Task: estimate the r²SCAN result for a dilute solid solution of iridium in PrPdZn [P-62m] (remark: it replaces Pd; with a chemical potential of -1.32 eV for the replaced atom).
Answer: solution energy E_sol (elemental solute reference) -1.27 eV

Task: estimate the r²SCAN result for a dilute Sb solute in Ni2Ge [Pnma] (remark: it replaces Ge; with a chemical potential of -0.4 eV for the replaced atom).
Answer: solution energy E_sol (elemental solute reference) 0.57 eV

Q: What does r²SCAN give for dilute Ti incorporated on the Fe sublattice (Ti_Fe) in orthorhombic iron tetraboride (remark: with a chemical potential of -0.53 eV for the replaced atom)?
A: The solution energy E_sol (elemental solute reference) is -1.48 eV.

Task: estimate the r²SCAN result for dilute B incorporated on the Ge sublattice (B_Ge) in hexagonal Pd2Ge (remark: with a chemical potential of -1.15 eV for the replaced atom).
Answer: solution energy E_sol (elemental solute reference) 0.02 eV

Q: What does r²SCAN give for a dilute solid solution of platinum in Sc2RuAl3 [P6_3/mmc] (remark: it replaces Ru; with a chemical potential of -1.65 eV for the replaced atom)?
A: The solution energy E_sol (elemental solute reference) is -3.02 eV.

Q: What does r²SCAN give for a dilute Cr solute in DyFeC2 [Amm2] (remark: it replaces Fe; with a chemical potential of 0.0 eV for the replaced atom)?
A: The solution energy E_sol (elemental solute reference) is 0.11 eV.

Q: What does r²SCAN give for a dilute Al solute in ScZrMo4 [F-43m] (remark: it replaces Mo; with a chemical potential of 0.0 eV for the replaced atom)?
A: The solution energy E_sol (elemental solute reference) is -0.49 eV.

Q: What does r²SCAN give for a dilute solid solution of magnesium in kagome Fe3Sn2 (remark: it replaces Sn; with a chemical potential of 0.0 eV for the replaced atom)?
A: The solution energy E_sol (elemental solute reference) is 0.14 eV.

Task: estimate the r²SCAN result for a dilute solid solution of aluminum in tetragonal diiron boride [I4/mcm] (remark: it replaces Fe; with a chemical potential of -0.19 eV for the replaced atom).
Answer: solution energy E_sol (elemental solute reference) -0.08 eV

Task: estimate the r²SCAN result for a dilute Mo solute in La3Ir3O11 [Pn-3] (remark: it replaces Ir; with a chemical potential of -0.71 eV for the replaced atom).
Answer: solution energy E_sol (elemental solute reference) -5.04 eV

Q: What does r²SCAN give for a dilute solid solution of bismuth in DyRu2Si2 [I4/mmm] (remark: it replaces Si; with a chemical potential of -1.92 eV for the replaced atom)?
A: The solution energy E_sol (elemental solute reference) is 0.92 eV.

Task: estimate the r²SCAN result for a dilute solid solution of sulfur in ordered NiGe0.25Si0.75 [P2_1/m] (remark: it replaces Ge; with a chemical potential of 0.0 eV for the replaced atom).
Answer: solution energy E_sol (elemental solute reference) 0.50 eV

Q: What does r²SCAN give for dilute Ti incorporated on the Ta sublattice (Ti_Ta) in delta-tantalum mononitride [Fm-3m] (remark: with a chemical potential of -0.6 eV for the replaced atom)?
A: The solution energy E_sol (elemental solute reference) is -2.89 eV.

Task: estimate the r²SCAN result for a dilute solid solution of cobalt in rock-salt tantalum monocarbide (remark: it replaces Ta; with a chemical potential of -1.38 eV for the replaced atom).
Answer: solution energy E_sol (elemental solute reference) 1.62 eV

Task: estimate the r²SCAN result for a dilute solid solution of tungsten in Ti3Rh2In3 [P-62m] (remark: it replaces Rh; with a chemical potential of -1.35 eV for the replaced atom).
Answer: solution energy E_sol (elemental solute reference) 1.09 eV

Q: What does r²SCAN give for dilute B incorporated on the Ge sublattice (B_Ge) in Ta2Ge [Pnma] (remark: with a chemical potential of -0.87 eV for the replaced atom)?
A: The solution energy E_sol (elemental solute reference) is -0.78 eV.